Computed values

CH3CH2CF2 + F channel of gas-phase CF3CH2CH3 dissociation, parent molecule: 1,1,1-trifluoropropane / PBE0-D3(BJ)//ωB97X-D3(BJ) (remark: not checked against measurements) / bond dissociation energy at 0 K 5.28 eV
SiHCl2 + Br channel of gas-phase SiHCl2Br dissociation / ωB97M-V//ωB97X-D3(BJ) (remark: not checked against measurements) / bond dissociation energy at 0 K 3.96 eV
LaClBr + Cl channel of gas-phase LaCl2Br dissociation / PBE0-D3(BJ)//ωB97X-D3(BJ) (remark: not checked against measurements) / bond dissociation energy at 0 K 5.25 eV
gas-phase dissociation GeMe3(Me-amd) → GeMe2(Me-amd) + CH3, Me-amd: N,N'-dimethylacetamidinato / PBE0-D3(BJ)//ωB97X-D3(BJ) (remark: not checked against measurements) / bond dissociation energy at 0 K 3.30 eV